DFT results

Compound  System  Functional  Remark  Solute binding energy relative to a substitutional site in bulk CoSi₂, negative if bound [eV]
Cl_Co at the Σ9 (221)[11̄0] STGB in fluorite-structured CoSi₂  solute swapped for a Co atom 0.6 Å from the plane of the boundary, one per 1.27 nm² of boundary area  r²SCAN  not checked against measurements  0.02
B occupying an interfacial Si site in the coincidence-matched Si-terminated CoSi₂(111)/Ti(0001) heterostructure  solute replacing Si at its most open site, area per solute 0.86 nm², 7:12 surface unit-cell matching, misorientation 10.9°, Ti ε = -2.2% / -2.2%  r²SCAN  not checked against measurements; an idealized interface, with no sites tried inside the Ti; the partner has distorted; may depend strongly on the coverage; the host has moments that may be an artifact; the interface was relaxed in a higher electronic state  -0.28